Task: estimate the r2SCAN+rVV10 result for Pb3Pu2Ca3 [P63/mcm].
Answer: formation energy from the elements -0.55 eV atom⁻¹

Task: estimate the r2SCAN result for PdYAs [P63mc].
Answer: ρ_calc 7.51 g/cm³, cohesive energy per atom 4.99 eV atom⁻¹ and total density of states (TDOS) at EF 0.12 per eV per atom